Computed values

Compound, Space group, System, Method, Remark, Result
tetragonal ordered Mg0.8Zn0.2O, I4/mmm, -, MACE-MPA-0 (machine-learned potential), -, atomic volume 10 Å³/atom
NbZrTiO6, P3m1, -, DFT (LDA), doubtful: it includes the strain energy of another functional's geometry, formation energy per atom -3.2 eV/atom
trigonal ordered CdS0.5Te0.5, P3m1, -, DFT-PBEsol, without LO-TO splitting, highest optical phonon frequency at Γ 260 1/cm
RbCdF3, Pm-3m, -2.25% biaxial strain in the (110) plane, DFT-PBE, -, low-frequency dielectric constant 16
trigonal ordered Hf0.5Zr0.5SeTe, P-3m1, +3% isotropic strain within the (0001) plane, r²SCAN+D3(BJ), -, "near-Fermi-level density of states (DOS, window half-width ≈ 0.2 eV) 0.183 states/eV per atom; strain energy 15.64 meV per atom; average in-plane normal stress (+ tensile, − compressive) 3.008 GPa"
monoclinic ordered GaP0.5As0.25Sb0.25, Cm, -, DFT (LDA), -, formation energy per atom -0.3 eV/atom
orthorhombic Si3Ge2Sn, Imm2, -0.5% isotropic strain within the (001) plane, DFT-PBE, -, atomic volume 24 Å³/atom
B2NP, P-6m2, at 1 GPa, GFN1-xTB (tight binding), -, atomic volume 12 Å³/atom